First-principles data

| compound | space group | system | method | result |
|---|---|---|---|---|
| Sc3Ni3Zn | Cmcm | - | r2SCAN, with independent particles | Im(ñ) of the film at 365 nm 2.67; thin-film refractive index (n) at λ = 365 nm 2.19 |
| In₂GeS | I4̄2d | - | r2SCAN, on the structure from r2SCANh | electronic contribution to the dielectric constant (r2SCAN) 12.01 |
| LaAsO₄ | I4₁/amd | temperature: 300 | r2SCAN | highest principal lattice thermal conductivity (LTC) at room temperature from an r2SCAN phonon BTE calculation 11.66 W/m-K; directionally averaged lattice thermal conductivity κl at room temperature for a monoisotopic composition (Peierls–Boltzmann equation, r2SCAN) 9.22 W/m-K; four-phonon scattering fraction for heat-carrying modes at room temperature from the Boltzmann transport equation with r2SCAN 6.3 %; thermal-conductivity-weighted median phonon mean free path at room temperature from r2SCAN BTE calculations 33.7 nm; κL along a at room temperature (BTE, r2SCAN) 7.99 W/m-K; lattice thermal conductivity along the b axis at room temperature (BTE, r2SCAN) 7.99 W/m-K |
| rhombohedral HoOF | - | - | r2SCAN | highest zone-centre vibrational wavenumber excluding the longitudinal-optical (LO) shift 493 cm^-1; phonon frequency ω of the strongest Raman-active mode with 120 < ω < 400 cm⁻¹ 186 cm^-1; Raman efficiency of the most intense line between 120 and 400 cm⁻¹ 23.5 10⁻⁹ per cm and steradian; area of the dominant Raman band in the 120–400 cm⁻¹ window normalised to the whole-spectrum area 13 %; Raman efficiency summed over all non-longitudinal modes between 120 and 400 cm⁻¹ 37.5 10⁻⁹ per cm and steradian |
| Ga2GeTe | I-42d | - | Boltzmann equation in r2SCAN | ratio of coherence conductivity κc to total lattice thermal conductivity κL at room temperature (BTE with the r2SCAN functional) 1.53 %; highest-to-lowest directional ratio of lattice thermal conductivity κl at room temperature obtained by solving the BTE with r2SCAN force constants 1.10; r2SCAN BTE phonon thermal conductivity κph in the direction of poorest heat conduction at room temperature 9.20 W/m-K; r2SCAN Boltzmann-equation mean phonon linewidth relative to frequency at room temperature 0.93 %; avg. lattice thermal conductivity (LTC) at room temperature with the r2SCAN meta-GGA 9.8 W/m-K |
| intermetallic TbFeAl | Amm2 | - | r2SCAN | formation enthalpy -0.28 eV atom⁻¹ |
| barium yttrium zinc oxide (BaY₂ZnO₅) | Pnma | - | r2SCAN | compression modulus 138 GPa |
| Zr2CoNi | Fm-3m | - | r2SCAN | shear modulus G 49 GPa; Young's modulus E 131 GPa |
| Hf2SnN MAX phase | P63/mmc | (0001) surface | r2SCAN | surface energy γ 1.49 J/m2 |
| intermetallic BaCd(211) surface | Pm3̄m | - | r2SCAN | surface energy γ 0.50 J/m2 |
| foordite (SnNb₂O₆) | - | - | r2SCAN+rVV10 | max. AOFM for longitudinal acoustic waves 9.43 10⁻¹⁵ s³/kg; highest value of the Brillouin figure n⁷p²/(ρv) 781 10⁻⁹ m² s/kg; dn_avg/dP 9.42 10⁻³ per GPa; maximum stress-optic constant C 13.6 per TPa |
| spinel MgIn₂O₄ | - | - | a fit to the RPA's screening (on r2SCAN's bands) | screening parameter 1.38 Å⁻¹ |
| intermetallic MgTi₄Co₅(112̄0) surface | R3̄m | - | r2SCAN | work function φ 4.27 eV |
| hafnium tin phosphide (Hf₂SnP) | P6₃/mmc | (101̄1) slab | r2SCAN | surface energy γ 1.32 J/m2 |
| NiV2O6 | P-1 | (010) surface | r2SCAN+U+rVV10 | surface energy γ 0.77 J/m2 |
| yttrium molybdenum nitride (YMoN₂) | P1̄ | temperature: 300 | r2SCAN | lattice thermal conductivity along the c axis at room temperature (BTE, r2SCAN) 15.42 W/m-K |
| Sr₂CaLa₂Ti₃O₁₂ | P1 | - | r2SCAN | formation enthalpy -3.49 eV atom⁻¹ |
| Sr₂PCl | R3̄m | - | r2SCAN+rVV10 | compression modulus 36 GPa |
| mercury beryllium telluride (HgBeTe₂) | I4̄2d | - | r2SCAN+rVV10 | formation enthalpy -0.30 eV atom⁻¹ |
| rubidium lithium oxide (RbLiO) | Pnma | (001) slab | r2SCAN+rVV10 | E_vac − E_VBM 2.05 eV |
| intermetallic Ca₂ZnGa₃ | P6̄m2 | - | r2SCAN, from the optical spectrum | Drude plasma frequency 4.86 eV |
| samarium rhodium carbide (SmRh₃C) | Pm3̄m | (211) slab | r2SCAN | surface energy γ 1.91 J/m2 |
| ThAgSn2 | I4/mmm | (116) surface | r2SCAN | work function φ 3.80 eV |
| CsSH | I4/m | - | full matrix elements in PBEsol, on HSE06's bands | μn computed using full matrix elements 16 cm² V⁻¹ s⁻¹ |
| lanthanum tungsten oxide (La₆WO₁₂) | R3̄ | - | r2SCAN+rVV10 | calculated density 6.66 g/cm3; energy above the convex hull of competing phases -9 meV per atom; cohesive energy 7.11 eV atom⁻¹ |
| scandium aluminum oxide (Sc₃AlO₆) | R3̄ | - | HSE06 with independent particles, at long wavelengths | static birefringence Δn (HSE06, IPA) 0.007; n(0) (HSE06, IPA) 1.89 |
| intermetallic BaZnIn | Pnma | elements: In and Zn | r2SCAN | lowest In–Zn antisite pair formation energy 0.03 eV |
| HfZrFe4 | F-43m | - | r2SCAN, Reuss's bound at 300 K | r2SCAN Reuss-averaged bulk modulus at room temperature 140.8 GPa |
| Ag₃AsSe₄ | Pmn2₁ | - | HSE06 with spin-orbit coupling | ΔEg (smallest vertical gap minus band gap, HSE06 with SOC) 0.02 eV; HSE06 energy gap without minus with spin-orbit interaction 0.00 eV |
| silver zinc indium telluride (AgZnInTe₃) | Cm | - | Boltzmann equation in r2SCAN | ratio of coherence conductivity κc to total lattice thermal conductivity κL at room temperature (BTE with the r2SCAN functional) 2.43 %; highest-to-lowest directional ratio of lattice thermal conductivity κl at room temperature obtained by solving the BTE with r2SCAN force constants 1.25; r2SCAN BTE phonon thermal conductivity κph in the direction of poorest heat conduction at room temperature 2.28 W/m-K; r2SCAN Boltzmann-equation mean phonon linewidth relative to frequency at room temperature 2.67 %; avg. lattice thermal conductivity (LTC) at room temperature with the r2SCAN meta-GGA 2.5 W/m-K |
| La2NiSb | Pnma | (102) surface | r2SCAN | surface energy γ 0.94 J/m2 |
| strontium copper silicide (Sr₃Cu₂Si₃) | Cmcm | - | r2SCAN | formation enthalpy -0.40 eV atom⁻¹ |